HSE06+D3(BJ) run on BiSbSe3 in Pmn21, neutral Se vacancy (site 3 of 6), 40-atom cell finished: calculated largest energy gap near the Fermi level = 1.273 eV, calculated energy separation between the highest filled and lowest empty states = 1.273 eV